Calculated properties

Compound; Space group; Case; Functional; Computed band gap [eV]
carbon dioxide; Pbcn; at 3 GPa; DD-r2SCANH; 11.69